Computed values

We ran r2SCAN+rVV10 on the reaction O-Al(NMe2)2* + H2O → O-Al(NMe2)(OH)* + HNMe2 (co-reactant's ligand exchange; following O-H* + Al(NMe2)3 → O-Al(NMe2)2* + HNMe2; the grafted Al is bonded to one O and one OH of the surface) on hydroxylated α-Al2O3 (0001) with a bridging OH density of 15.3 nm⁻² (lateral cell size 1.37 nm²) (remark: not checked against measurements) and found that its reactant E_ad (negative for exothermic adsorption) is -0.69 eV, its reaction energy from separated reactants to separated products is -0.64 eV, its overall reaction energy at the most favourable site found (isolated reactants → isolated products) is -0.72 eV, its relative energy of the adsorbed product state before desorption (separated reactants = 0) is -1.48 eV and its desorption energy of the gas-phase product is 0.85 eV. When the etch step (*Ge)2(*GeH)Ge• + HCl(g) → (*Ge)2(*GeH)GeCl + H(g) (the dangling bond taking Cl from HCl) on Ge(100)-(2×1), with one H on each dimer atom (1.28 nm² cell) is calculated with HSE06-D3(BJ)//r2SCAN+rVV10 with a ωB97M-V cluster correction (remark: not checked against measurements), the initial-state adsorption energy E_ad (negative for binding) is -0.21 eV, the reaction energy from separated reactants to separated products is 0.79 eV, the relative energy of the adsorbed product state (separated reactants = 0) is 0.87 eV and the desorption energy of the gas-phase product is -0.08 eV. We ran HSE06-D3(BJ)//r2SCAN+rVV10 on the ligand transfer F* + SiCl3(CH3) → Cl* + SiFCl2(CH3), which hands Cl to a top Si atom (originally bonded to 3 O and 1 F) on amorphous SiO2 with 4.1 F/nm² (A = 1.45 nm² per surface cell) (remark: not checked against measurements; one patch of a glass that a learned potential made; the surface is metastable, as it has a lower form) and found that its binding energy of the reactant on the surface before reaction (negative if bound) is -0.59 eV, its reaction energy from the separated reactants to the separated products is 0.05 eV, its reaction energy with products still adsorbed, relative to the separated reactants is -0.22 eV and its product desorption energy is 0.27 eV. We ran r2SCAN+rVV10 on the ligand transfer F* + SiBr4 → Br* + SiFBr3, which hands Br to a top In atom (originally bonded to 6 F) on (01-12) InF3 (A = 1.17 nm² per surface cell) (remark: not checked against measurements) and found that its binding energy of the reactant on the surface before reaction (negative if bound) is -0.50 eV, its reaction energy from the separated reactants to the separated products is -1.05 eV, its reaction energy with products still adsorbed, relative to the separated reactants is -1.29 eV and its product desorption energy is 0.25 eV. We ran HSE06-D3(BJ)//r2SCAN+rVV10 with a ωB97M-V cluster correction on the reaction SiHCl3(g) → SiHCl2* + Cl* (dissociative adsorption; SiHCl2 goes to the Ge atom and Cl to the Sn atom) at neighbouring atoms of two dimers in one row (bare Ge and bare Sn) on otherwise H-covered Ge(001) with a (2×1) reconstruction (lateral cell area of 2.56 nm²) (remark: not checked against measurements) and found that its pre-reaction adsorption energy, negative when bound is -0.66 eV and its reaction energy from separated reactants to product is -1.84 eV. We ran RPBE//r2SCAN+rVV10 on the etch step (*N)SiCl3 + Cl2(g) → *NCl + SiCl4(g) (Cl2 breaking the last Si-N back bond; once the site has reacted with 2 HCl) on β-Si3N4(0001) with a mixed termination of 6.0 NH and 6.0 Cl per nm² (1.50 nm² slab model) (remark: not checked against measurements; includes the strain of a crowded layer) and found that its initial-state adsorption energy E_ad (negative for binding) is 0.11 eV, its reaction energy from separated reactants to separated products is -1.35 eV, its relative energy of the adsorbed product state (separated reactants = 0) is -1.16 eV and its desorption energy of the gas-phase product is -0.19 eV. We ran HSE06-D3(BJ)//r2SCAN+rVV10 on the ligand transfer F* + Sn(acac)2 → acac* + SnF(acac), which hands acac to a top In atom (originally bonded to 3 O and 3 F) on fluorinated bixbyite In2O3(111), F areal density 3.4 × 10¹⁴ cm⁻² (A = 1.78 nm² per surface cell) (remark: not checked against measurements; the reagent may bind far more strongly at the surface's O) and found that its binding energy of the reactant on the surface before reaction (negative if bound) is -1.59 eV. When the ligand transfer F* + SnCl4 → Cl* + SnFCl3, which hands Cl to a top Hf atom (originally bonded to 5 F and 3 O) on F-terminated m-HfO2(-111) (18.3 F nm⁻²) (A = 1.31 nm² per surface cell) is calculated with rev-vdW-DF2//r2SCAN+rVV10 (remark: not checked against measurements; the starting site has a lower form; the surface is metastable, as it has a lower form), the binding energy of the reactant on the surface before reaction (negative if bound) is -0.40 eV, the reaction energy from the separated reactants to the separated products is 0.74 eV, the reaction energy with products still adsorbed, relative to the separated reactants is -0.13 eV and the product desorption energy is 0.87 eV. When the etch step Cl2(g) → Cl (held as an anion, near the surface but with no covalent bond to it) + Cl (on the site's neighbour Si), with the surface's Si-Si parted, and Si-H formed (the first reaction of Cl2 near the Si-Si chain bond of (*Si)(*SiH)2SiH) on Si(110):H (1 H per top Si) (1.25 nm² slab model) is calculated with HSE06-D3(BJ)//r2SCAN+rVV10 (remark: not checked against measurements), the initial-state adsorption energy E_ad (negative for binding) is -0.19 eV. We ran RPBE//r2SCAN+rVV10 on the reaction NH2N(CH3)2(g) → NH2* + N(CH3)2* (dissociative adsorption; NH2 goes to the Ga rest atom and N(CH3)2 to the Ga adatom) at an adatom and the nearest rest atom (bare Ga and bare Ga) on GaN (0001) surface, 2×2, Ga adatoms, otherwise adsorbate-free (lateral cell area of 1.05 nm²) (remark: not checked against measurements) and found that its pre-reaction adsorption energy, negative when bound is -0.41 eV and its reaction energy from separated reactants to product is -2.61 eV. When the reaction Zn(C2H5)2(g) → ZnC2H5* + C2H5* (dissociative adsorption; ZnC2H5 goes to the Al adatom and C2H5 to the Al rest atom) at an adatom and the nearest rest atom (bare Al and bare Al) on otherwise bare AlN(0001) with a 2x2 array of Al adatoms (lateral cell size 1.00 nm²) is calculated with r2SCAN+rVV10 (remark: not checked against measurements), the reactant E_ad (negative for exothermic adsorption) is -0.92 eV and the reaction energy ΔE (separated reactants → product) is -2.17 eV. When the reaction AlMe3 → AlMe2* + Me* (dissociative adsorption) on bare Cu(100) facet (lateral cell area of 1.01 nm²) is calculated with r2SCAN+rVV10 (remark: not checked against measurements), the pre-reaction adsorption energy, negative when bound is -1.40 eV and the reaction energy from separated reactants to product is -1.25 eV. When the etch step (*C)3CH + CF3(g) → (*C)3C• + CHF3(g) (CF3• taking H) on diamond(111), with one H on each top C atom (0.88 nm² cell) is calculated with HSE06-D3(BJ)//r2SCAN+rVV10 with a ωB97M-V cluster correction (remark: not checked against measurements), the initial-state adsorption energy E_ad (negative for binding) is -0.15 eV, the reaction energy from separated reactants to separated products is -0.26 eV, the relative energy of the adsorbed product state (separated reactants = 0) is -0.51 eV and the desorption energy of the gas-phase product is 0.25 eV. When the etch step (*Ge)2(*SiH)Ge• + Cl2(g) → (*Ge)2(*SiH)GeCl + Cl(g) (the dangling bond taking Cl from Cl2) on (2×1)-reconstructed Si0.5Ge0.5(100) surface with each dimer atom terminated by one hydrogen atom (1.22 nm² slab model) is calculated with rev-vdW-DF2//r2SCAN+rVV10 (remark: not checked against measurements; one random arrangement of the alloy; without the halogen atom's spin-orbit coupling), the initial-state adsorption energy E_ad (negative for binding) is -0.33 eV. When the reaction O-In(NMe2)2* + H2O → O-In(NMe2)(OH)* + HNMe2 (co-reactant's ligand exchange; following O-H* + In(NMe2)3 → O-In(NMe2)2* + HNMe2; the grafted In is bonded to one O and two OH of the surface) on hydroxylated β-Ga2O3(010), with 5.8 terminal OH and 5.8 bridging OH per nm² (1.37 nm² cell) is calculated with rev-vdW-DF2//r2SCAN+rVV10 (remark: not checked against measurements), the pre-reaction adsorption energy, negative when bound is -0.71 eV, the reaction energy from separated reactants to separated products, best site found is -0.66 eV and the energy change from separated reactants to products still adsorbed on the surface is -1.07 eV. We ran RPBE//r2SCAN+rVV10 on the reaction Zn(CH3)2(g) → ZnCH3* + CH3* (dissociative adsorption; ZnCH3 goes to the As atom and CH3 to the Ga atom) at two bonded surface atoms (bare Ga and bare As) on clean GaAs (111)A substrate with the (2×2) surface structure (lateral cell area of 1.66 nm²) (remark: not checked against measurements) and found that its pre-reaction adsorption energy, negative when bound is 0.26 eV and its reaction energy from separated reactants to product is -0.55 eV. We ran HSE06-D3(BJ)//r2SCAN+rVV10 on the reaction N2H4 → NHNH2* + H* (dissociative adsorption) on bare monoclinic ZrO2(-111) (lateral cell size 1.33 nm²) (remark: not checked against measurements) and found that its reactant E_ad (negative for exothermic adsorption) is -1.87 eV, its reaction energy ΔE (separated reactants → product) is -1.16 eV and its reaction energy from infinitely separated reactants to the product, best site found is -1.69 eV. We ran ωB97M-V//r2SCAN+rVV10 on the ligand transfer F* + SiHCl(CH3)2 → H* + SiFCl(CH3)2, which hands H to a top Mg atom (originally bonded to 5 F) on (110) MgF2 (A = 1.58 nm² per surface cell) (remark: not checked against measurements) and found that its binding energy of the reactant on the surface before reaction (negative if bound) is -0.99 eV and its reaction energy with products still adsorbed, relative to the separated reactants is 0.54 eV. We ran r2SCAN+rVV10 on the ligand transfer F* + SiHCl3 → Cl* + SiHFCl2, which hands Cl to a top La atom (originally bonded to 9 F) on (0001) LaF3 (A = 1.33 nm² per surface cell) (remark: not checked against measurements; other bonds change too) and found that its binding energy of the reactant on the surface before reaction (negative if bound) is -0.76 eV, its reaction energy from the separated reactants to the separated products is -0.63 eV, its reaction energy with products still adsorbed, relative to the separated reactants is -1.15 eV and its product desorption energy is 0.52 eV. We ran rev-vdW-DF2//r2SCAN+rVV10 on the etch step SF6(g) → 3 F (each on 1 Ir) + SF3 (on 1 O) (SF6 breaking its S-F bond) on pristine IrO2(110) surface (A = 1.20 nm² per surface cell) (remark: not checked against measurements) and found that its binding energy of the reactant on the surface before reaction (negative if bound) is -0.39 eV. We ran rev-vdW-DF2//r2SCAN+rVV10 on the reaction N-H* + ZrCp(NMe2)3 → N-Zr(C5H5)(NMe2)2* + HNMe2 (first ligand exchange) on TiN(111), with a full layer of NH in the places of the next N (0.93 nm² cell) (remark: not checked against measurements) and found that its pre-reaction adsorption energy, negative when bound is -0.81 eV, its reaction energy from separated reactants to separated products is -0.36 eV and its energy change from separated reactants to products still adsorbed on the surface is 0.61 eV. We ran rev-vdW-DF2//r2SCAN+rVV10 on the ligand transfer F* + Al(C2H5)3 → C2H5* + AlF(C2H5)2, which hands C2H5 to a top Al atom (originally bonded to 6 F) on α-AlF3(01-12) at its sixfold site (1.92 nm² cell) (remark: not checked against measurements) and found that its binding energy of the reactant on the surface before reaction (negative if bound) is -1.60 eV, its reaction energy with products still adsorbed, relative to the separated reactants is -1.19 eV and its energy of reaction from isolated reactants to desorbed products, with the surface in its most stable structure found is -0.13 eV.